hydrogenated amorphous silicon carbonitride (SiCN:H) with 39% H (modelled as Si36N22C28H54), reaction Si-H + H2 → Si-H + H2 of one molecule with one Si-H bond, at one 1.48 Å bond picked as typical, with the attacked Si bonded to 1 H, 1 N and 2 C, and the leaving H to 1 Si; r²SCAN on r²SCAN+rVV10 geometries (remark: the same calculation in r2SCAN+rVV10 missed its lab check on reaction energies; the glass is a bond-switching model; an exchange, so it measures only a rearrangement of the glass); overall reaction energy from the separated molecule and glass to the reacted glass and gaseous by-product (negative if exothermic) 0.00 eV
Si2Cl6 surface species on an MoSi2(112) slab (tetragonal, Si-terminated); detailed balance with unit sticking on rev-vdW-DF2 (remark: this method missed its lab check on binding energies); log10(k_des/s⁻¹) at 200 °C 11.5; log10(k_des/s⁻¹) at 300 °C 12.3; log10(k_des/s⁻¹) at 400 °C 12.9
(10-10) surface of AlN with one NH2 group bonded to each outermost aluminum and one hydrogen atom to each outermost nitrogen, band of the antisymmetric deformation of CH3 bonded to C (mixed with the antisymmetric deformation of CH3 bonded to N; scissor of CH2 bonded to C and N; 5 modes per cell) at the reacting site after the step N-H* + Hf(NEtMe)4 → N-Hf(NEtMe)3* + HNEtMe, simulation cell of 0.9 nm²; rev-vdW-DF2 (remark: not checked against measurements; the product may have lower forms); integrated IR absorption intensity per cell, polarised along the surface normal 3.2 km/mol
gas-phase electron-impact dissociative ionization Ru(OAc)2 + e⁻ → OAc⁺ (rearranged) + Ru(OAc) + 2e⁻; r²SCAN-D4//ωB97X-D3(BJ) (remark: not checked against measurements); 0 K thermochemical limit for the reaction 12.49 eV
hydroxylated m-ZrO2(-111), bridging OH coverage 4.5 nm⁻², reaction Ru(dmbd)(CO)3 → Ru(dmbd)(CO)2* + CO (Ru(dmbd)(CO)3 = tricarbonyl(2,3-dimethylbutadiene)ruthenium), supercell area of 1.33 nm²; rev-vdW-DF2//r²SCAN+rVV10 (remark: r2SCAN+rVV10 missed its lab check on barriers); Ea from the adsorbed state 1.44 eV; apparent activation energy relative to the separated reactants 0.71 eV
hexagonal LuCd2 [No. 191]; PBEsol + Boltzmann transport (remark: the same calculation in r2SCAN missed its lab check; the phonons aren't converged; the lattice has imaginary phonons at 295 K in one or more functionals); ρa(295 K), phonon-limited 17.6 μΩ·cm; phonon-limited electrical resistivity along c at 295 K 13.2 μΩ·cm; average electrical resistivity over crystal directions at 295 K, phonon scattering only 15.8 μΩ·cm
intermediate of the gas-phase ligand exchange Ir(MeCp)(chd) + AlCl3 → Ir(chd)Cl + Al(MeCp)Cl2, singlet, with both the old and the new bonds; chd: 1,3-cyclohexadiene; r²SCAN-D4//ωB97X-D3(BJ) (remark: not checked against measurements); enthalpy relative to the separated reactants at 298 K -17.6 kJ mol⁻¹
Ca-substituted polar orthorhombic Hf0.5Zr0.5O2 with Ca on 3.12% of cation sites and 1.56% of the O sites vacant to compensate it, (001)-oriented film at -2% epitaxial strain, biaxial, one Zr16Hf15CaO63 special quasirandom structure, uniform switching through the Pbcm phase, oxygen ions passing through the cation planes; PBEsol (remark: the same calculation in r2SCAN+rVV10 missed its lab check; real films switch at far lower fields); intrinsic coercive field for forward switching, from the steepest slope of the energy path 19.5 MV/cm; homogeneous-switching coercive field from the path's steepest slope, backward 20.3 MV/cm
zinc blende GaN with Sc on 20.8% of the cation sites, stress-free, one quasi-random Ga38Sc10N48 cell; HSE06 on r²SCAN+rVV10 geometries (remark: not checked against measurements); total energy difference with respect to the wurtzite phase 48.4 meV per formula unit
Pd lattice-matched in-plane to an W(110) substrate; rev-vdW-DF2 (remark: the same calculation in r2SCAN+rVV10 missed its lab check on wetting); formation energy per atom of monolayer 1 relative to the unstrained bulk metal (negative = wetting) -0.90 eV; film growth energy per atom for monolayer 2, referenced to the relaxed bulk metal 0.01 eV; film growth energy per atom for monolayer 3, referenced to the relaxed bulk metal 0.14 eV; change in surface energy on adding the first monolayer, relative to the bulk metal -2.03 J m⁻²; cohesive energy per atom of the first monolayer on the substrate, including film–substrate bonding, vs. free atoms (positive = bound) 4.92 eV; subsurface burial energy of the first monolayer, per atom (negative if burial is favored) 1.24 eV
gas-phase dissociative electron attachment e⁻ + C3H6 → allyl + H⁻, parent molecule: propene, allyl: allyl radical; B2GP-PLYP-D3(BJ)//ωB97X-D3(BJ) (remark: not checked against measurements); 0 K thermochemical limit for the reaction 3.14 eV
α-AlF3(01-12), five-coordinated site, reaction AlI* + F* + HI(g) → AlI2* + HF(g) at a top Al atom (originally bonded to 5 F), cell area 1.92 nm²; HSE06-D3(BJ)//r²SCAN+rVV10 (remark: not checked against measurements; a state may be metastable); ΔE_rxn for the ligand-uptake step 0.94 eV
α-cristobalite SiO2(101) with an F coverage of 4.9 nm⁻², ligand transfer F* + In(CH3)3 → CH3* + InF(CH3)2, which hands CH3 to a top Si atom (originally bonded to 3 O and 1 F), cell area 1.63 nm²; transition-state theory on ωB97M-V//r²SCAN+rVV10 (remark: r2SCAN+rVV10 missed its lab check on barriers); common logarithm of the reaction frequency per free site in s⁻¹ at 150 °C, gas supplied at 1 Torr -6.8; common logarithm of the reaction frequency per free site in s⁻¹ at 250 °C, gas supplied at 1 Torr -5.7; common logarithm of the reaction frequency per free site in s⁻¹ at 350 °C, gas supplied at 1 Torr -4.9; log10 of the surface reaction rate constant in s⁻¹ at 150 °C, from the adsorbed state 0.0; log10 of the surface reaction rate constant in s⁻¹ at 250 °C, from the adsorbed state 2.1; log10 of the surface reaction rate constant in s⁻¹ at 350 °C, from the adsorbed state 3.5
gas-phase EI fragmentation HCOF + e⁻ → [FCO]⁺ + H + 2e⁻; ωB97M-V//ωB97X-D3(BJ) (remark: not checked against measurements); 0 K thermochemical limit for the reaction 13.62 eV
(001)-oriented polar orthorhombic HfO2 (space group Pca2_1) between short-circuited (110)-oriented tantalum electrodes, 8-cation-layer film, bcc-Ta strained to the film lattice, abrupt monodomain model, polarization referenced to the cubic fluorite phase; TASK on r²SCAN+rVV10 geometries (remark: the same calculation in HSE06 missed its lab check); electron SBH at the interface on the tail side of the polarization vector 1.84 eV; n-type SBH (polarization into the interface) 2.35 eV; Schottky barrier for holes ΦBp (P away from the contact) 4.03 eV; hole injection barrier at the electrode to which the polarization points 3.52 eV
gaseous ReF5, name: rhenium pentafluoride; ωB97M-V//ωB97X-D3(BJ); spin degeneracy of the electronic ground state 3
gas-phase reaction SiH3(NiPr2) → SiH(NiPr2) + H2; PBE0-D3(BJ) (remark: the same calculation in ωB97M-V missed its lab check); ΔH‡ (298 K), one step 237.6 kJ mol⁻¹; molar entropy of activation for one step at 298 K and 1 bar -5 J/(mol K)
Ga/Ta co-doped orthorhombic Pbcn HfO2 with 12.5% Ga and 12.5% Ta on the cation sites, fully relaxed, single Hf24Ga4Ta4O64 SQS; PBEsol (remark: not checked against measurements); shortest edge length of the pseudo-cubic unit cell 4.849 Å; middle pseudocubic lattice parameter 5.136 Å; largest pseudocubic lattice parameter 5.677 Å
gas-phase dissociative electron attachment e⁻ + ZnEt(tBu) → ZnEt + tBu⁻; PBE0-D3(BJ)//ωB97X-D3(BJ) (remark: not checked against measurements); 0 K thermochemical limit for the reaction 2.54 eV
a shorted capacitor of polar (Pca21) Hf0.5Zr0.5O2 (001) between Pd(111) electrodes, 8 cation planes thick, ordered alloy, fcc Pd strained to fit the film, abrupt single-domain model, polarization counted from cubic fluorite; PBEsol on r²SCAN+rVV10 geometries (remark: not checked against measurements; the electrode is strained by up to 5.4%); through-thickness electric field in the film (positive along P, negative against it) 1.7 MV/cm
fluorine interstitial (F_i) in amorphous Ga-Zn oxide with Ga:Zn = 1:1, site where it relaxes to a fluoride ion in charge state -1, F coordinated to two Zn atoms at 1.87 and 2.02 Å, EF at the CBM, relative to ½F2; DD-PBE0 (remark: a learned potential made the glass; not checked against measurements; one site in one model); defect formation energy E^f[X^q] for q = -1 -4.72 eV
the gas-phase dissociative electron attachment e⁻ + Ir(CNMe) → Ir + CNMe⁻ (as loosely held pieces), CNMe: methyl isocyanide; B2GP-PLYP-D3(BJ)//ωB97X-D3(BJ) (remark: not checked against measurements); 0 K thermochemical limit for the reaction 3.14 eV
otherwise H-passivated Si(110) surface, reaction Ge2H6(g) → GeH3* + GeH3* (dissociative adsorption; GeH3 goes to the Si atom and GeH3 to the Ge atom) at two bonded surface atoms (bare Si and bare Ge), surface supercell of 1.25 nm²; RPBE//r²SCAN+rVV10 (remark: r2SCAN+rVV10 missed its lab check on barriers); activation barrier from the adsorbed state 0.57 eV; TS energy vs. separated reactants 0.75 eV; ΔE‡_overall, largest rise from any state to a subsequent one 0.75 eV
Ge-I, vacancy–oxygen complex (V_Ge–O_i), at the measured lattice, charge -1, spin 1/2, about Cs symmetry, nucleus: Ge with 3 Ge at 2.46 to 2.55 Å, 3.19 Å from the atom with the most spin; DD-PBE0 on HSE06 geometries (remark: probably depends on the cell's size; sensitive to the k-mesh; the isotropic part lacks core polarization); ⁷³Ge isotropic HF parameter a -212 MHz; anisotropic ⁷³Ge hyperfine coupling constant b (A∥ = a + 2b) -5.10 MHz